HISS predicts that a vanadium dopant on a Pt site in fluorite-type PtSn2 (substitution level 1/8) has a mean density of states in a window of roughly ±0.4 eV centred on E_F of 0.214 states/eV per atom, a spin polarization P close to the Fermi level of -1.49 %, a total spin moment m_s of the cell of 2.686 μB and a maximum site-projected spin moment of 2.619 μB.
PBEsol predicts that a neutral Ti vacancy in TiFeSi (space group P-62m) (27-atom cell) has a mean density of states in a window of roughly ±0.4 eV centred on E_F of 0.659 states/eV per atom, a spin polarization P close to the Fermi level of 9.56 %, a total spin moment m_s of the cell of 3.408 μB and a maximum site-projected spin moment of 0.627 μB.
HSE12 predicts that a neutral Mg-on-Zn antisite (3-fold site) in MgScZn3 (space group P21/m) (40-atom cell) has a mean density of states in a window of roughly ±0.4 eV centred on E_F of 0.344 states/eV per atom.
WC predicts that intermetallic CuZn15 (space group P-6m2) has a mean density of states in a window of roughly ±0.4 eV centred on E_F of 0.188 states/eV per atom.
LDA gives a neutral O interstitial in HfGe (hafnium germanide) (space group Fm-3m) (32-atom simulation cell) a mean density of states in a window of roughly ±0.4 eV centred on E_F of 0.286 states/eV per atom.
BEEF-vdW predicts that Ga substituting for Zn in SrCa2Zn2 (space group P4/mbm) (1 in 12) has a mean density of states in a window of roughly ±0.4 eV centred on E_F of 0.836 states/eV per atom.
r2SCAN gives Mn3AgN (space group P-4m2) a mean density of states in a window of roughly ±0.4 eV centred on E_F of 0.494 states/eV per atom and a maximum site-projected spin moment of 3.542 μB. As measured, Mn3AgN (Pm-3m) has an ordered moment of 3.1 μB (for Mn).
HSE06 predicts that a Ta dopant on a Zr site in Zr2WGe2 (zirconium tungsten germanide) (space group P4/mbm) (substitution level 1/12) has a mean density of states in a window of roughly ±0.4 eV centred on E_F of 0.280 states/eV per atom.
PBEsol gives a neutral N vacancy in Mn6N (space group C2/m) (28-atom cell) a mean density of states in a window of roughly ±0.4 eV centred on E_F of 1.173 states/eV per atom.
HSE06 gives a Cr dopant on a W site in trirutile WV2O6 (substitution level 1/4) a mean density of states in a window of roughly ±0.4 eV centred on E_F of 0.002 states/eV per atom, a total spin moment m_s of the cell of 16 μB and a maximum site-projected spin moment of 2.591 μB.
TPSS gives a neutral Pt monovacancy (site 2 of 3) in intermetallic Yb3Pt4 (space group R-3) (28-atom simulation cell) a mean density of states in a window of roughly ±0.4 eV centred on E_F of 0.461 states/eV per atom.
r2SCAN predicts that S3 Sn1 Te1 V1 (space group P3m1) has a mean density of states in a window of roughly ±0.4 eV centred on E_F of 0.335 states/eV per atom, a spin polarization P close to the Fermi level of 74.15 % and a maximum site-projected spin moment of 1.439 μB.
r2SCAN gives intermetallic TaRuCoGa (space group F-43m) a mean density of states in a window of roughly ±0.4 eV centred on E_F of 0.363 states/eV per atom, a spin polarization P close to the Fermi level of 92.39 % and a maximum site-projected spin moment of 1.141 μB.
HSEsol gives a S dopant on a C site (site 3 of 3) in C4 O3 Ti8 (space group C2/m) (substitution level 1/8) a mean density of states in a window of roughly ±0.4 eV centred on E_F of 0.346 states/eV per atom.
HSE06 gives a Sn dopant on an In site (site 2 of 2) in ordered In0.75Al0.25As (space group R-3m) (substitution level 1/12) a mean density of states in a window of roughly ±0.4 eV centred on E_F of 0.380 states/eV per atom.
PBEsol predicts that Sr3Fe2CoO9 (strontium iron cobalt oxide) (space group P-3m1) has a mean density of states in a window of roughly ±0.4 eV centred on E_F of 0.318 states/eV per atom, a spin polarization P close to the Fermi level of -52.83 % and a maximum site-projected spin moment of 2.518 μB.
vdW-DF3-opt2 gives NbW2S3Te3 (space group Cm) a mean density of states in a window of roughly ±0.4 eV centred on E_F of 0.362 states/eV per atom.
r2SCAN predicts that Ru substituting for Co (site 4 of 4) in FeCo7Pt8 (space group C2/m) (1 in 21) has a mean density of states in a window of roughly ±0.4 eV centred on E_F of 0.712 states/eV per atom, a spin polarization P close to the Fermi level of -48.76 %, a total spin moment m_s of the cell of 61.32 μB and a maximum site-projected spin moment of 3.387 μB.
PBEsol predicts that B substituting for C in TiTaAlC (space group P-6m2) (1 in 8) has a mean density of states in a window of roughly ±0.4 eV centred on E_F of 0.327 states/eV per atom.
HISS gives a neutral Zr-on-Ru antisite (14-fold site) in ZrV4Ru5 (space group P4/mmm) (40-atom cell) a mean density of states in a window of roughly ±0.4 eV centred on E_F of 0.587 states/eV per atom.
PBEsol predicts that a neutral Pt monovacancy (site 2 of 2) in intermetallic YRh2Pt (space group C2/m) (36-atom simulation cell) has a mean density of states in a window of roughly ±0.4 eV centred on E_F of 0.742 states/eV per atom.
r2SCAN gives a Ta dopant on a Sc site in ScNi2P2 (scandium nickel phosphide) (space group P-3m1) (substitution level 1/6) a mean density of states in a window of roughly ±0.4 eV centred on E_F of 0.669 states/eV per atom.
LDA gives Ba2Ti2O5 (barium titanium oxide) (space group P4/mmm) a mean density of states in a window of roughly ±0.4 eV centred on E_F of 0.391 states/eV per atom.
r2SCAN predicts that a Ti dopant on an Al site in NiAs-type AlP (space group P63/mmc) (substitution level 1/18) has a mean density of states in a window of roughly ±0.4 eV centred on E_F of 0.144 states/eV per atom.